cubic magnesia (Fm-3m), substitutional gallium impurity at the magnesium site complexed with interstitial hydrogen, charge +1, spin 1/2, about C4v symmetry by DD-PBE0 on HSE06 geometries (remark: this charge is never the stable one) => integrated spin density summed over all Ga sites 0.21 electrons, integrated spin density summed over all H sites 0.27 electrons, integrated spin density summed over all Mg sites 0.03 electrons, integrated spin density summed over all O sites 0.49 electrons
HfO₂/Si(001), Si atom (bonded to 1 O at 1.60 Å, 1 F at 1.67 Å and 2 Si at 2.33 to 2.36 Å; bonded to the added F; 0.5 Å into the Si from the interface) at an O vacancy with added F (charge +1; 0.5 Å into the amorphous HfO2 from the interface) in a stack by PBEsol ΔSCF on HSE06 geometries (remark: atoms' shifts narrowly missed their lab check; one small model of the interface; the frozen core made Si's shifts 12% too large in test molecules) => Si 2p BE shift (zero at the mean line inside defect-free Si) 1.87 eV, initial-state term of the Si 2p XPS chemical shift, measured from the mean peak position within the Si layer of the defect-free model 1.25 eV, final-state contribution to the Si 2p core-level shift relative to the mean line inside defect-free Si 0.62 eV